Within PBE0-D3(BJ)//ωB97X-D3(BJ), the gas-phase abstraction SiCl(CH3)3 + Br → SiCl(CH2)(CH3)2 + HBr (remark: the same calculation in ωB97M-V missed its lab check on activation energies; the saddle lies below the separated products; a lower saddle may exist) is found to have an enthalpy barrier at 298 K with respect to the free reactants on the doublet potential energy surface of 38.1 kJ mol⁻¹.
the gas-phase abstraction reaction of B(CH3)3 with CH3 to give B(CH2)(CH3)2 and CH4 was studied in ωB97M-V//ωB97X-D3(BJ) (remark: this method missed its lab check on activation energies), where its enthalpy barrier at 298 K with respect to the free reactants on the doublet potential energy surface equals 38.8 kJ mol⁻¹.
the O-atom transfer IrCl3(g) + N2O(g) → IrOCl3(g) + N2(g) was studied in PBE0-D3(BJ)//ωB97X-D3(BJ) (remark: the same calculation in ωB97M-V missed its lab check on activation energies; strong spin-orbit coupling is left out; a far lower saddle may exist), where its enthalpy barrier at 298 K with respect to the free reactants on the singlet potential energy surface equals 95.3 kJ mol⁻¹.
gas-phase ligand exchange between BCl2CH3 and Al(CH3)3 to form BCl(CH3)2 and Al(CH3)2Cl was studied in CCSD(T)//ωB97X-D3(BJ) (remark: not checked against measurements), where its enthalpy barrier at 298 K with respect to the free reactants on the singlet potential energy surface equals -6.2 kJ mol⁻¹.
the gas-phase protolysis WH3F3 + H2 → WH4F2 + HF was studied in CCSD(T)//ωB97X-D3(BJ) (remark: the same calculation in ωB97M-V missed its lab check on activation energies; its basis overbinds saddles with such heavy atoms, so the barrier is probably too low), where its enthalpy barrier at 298 K with respect to the free reactants on the singlet potential energy surface equals 114.3 kJ mol⁻¹.
RhF6 + CH3CH(CH3)OH → Rh(CH3CH(CH3)O)F5 + HF (protonolysis, gas phase) was studied in PBE0-D3(BJ)//ωB97X-D3(BJ) (remark: the same calculation in ωB97M-V missed its lab check on activation energies; spin-contaminated; part of the path wasn't followed, so the barrier may be higher), where its enthalpy barrier at 298 K with respect to the free reactants on the doublet potential energy surface equals 49.8 kJ mol⁻¹.
Within PW6B95-D3(BJ)//ωB97X-D3(BJ), gas-phase ligand exchange between CuI and SiCl4 to form CuCl and SiCl3I (remark: not checked against measurements; the saddle lies below the separated products) is found to have an enthalpy barrier at 298 K with respect to the free reactants on the singlet potential energy surface of 43.8 kJ mol⁻¹.
Within PW6B95-D3(BJ)//ωB97X-D3(BJ), the gas-phase abstraction Ru(MeCp)2 + O → Ru(cyclo[C(CH2)CHCHCHCH])(MeCp) + OH (remark: the same calculation in ωB97M-V missed its lab check on activation energies; a lower saddle may exist) is found to have an activation enthalpy ΔH‡ at 298 K for the triplet pathway from isolated reactants of -8.4 kJ mol⁻¹.
gas-phase ligand exchange between MoO2Cl2 and SiF4 to form MoO2ClF and SiClF3 was studied in PW6B95-D3(BJ)//ωB97X-D3(BJ) (remark: not checked against measurements), where its enthalpy barrier at 298 K with respect to the free reactants on the singlet potential energy surface equals 99.4 kJ mol⁻¹.
Within PBE0-D3(BJ)//ωB97X-D3(BJ), GaF3 + CH3C(O)OH → Ga(CH3C(O)O)F2 + HF (protonolysis, gas phase) (remark: the same calculation in ωB97M-V missed its lab check on activation energies; the saddle lies below the separated products) is found to have an enthalpy barrier at 298 K with respect to the free reactants on the singlet potential energy surface of -68.9 kJ mol⁻¹.
Within ωB97M-V//ωB97X-D3(BJ), the gas-phase abstraction pathway from Zn(C2H5)2 + O to Zn(C2H4)(C2H5) + OH (remark: this method missed its lab check on activation energies; the saddle lies below the separated products) is found to have an activation enthalpy ΔH‡ at 298 K for the triplet pathway from isolated reactants of -92.2 kJ mol⁻¹.
the gas-phase protolysis WH2Cp2 + (CH3)2NNH2 → WH(CH3N(CH3)NH)Cp2 + H2 was studied in r2SCAN-D4//ωB97X-D3(BJ) (remark: the same calculation in ωB97M-V missed its lab check on activation energies), where its enthalpy barrier at 298 K with respect to the free reactants on the singlet potential energy surface equals 251.3 kJ mol⁻¹.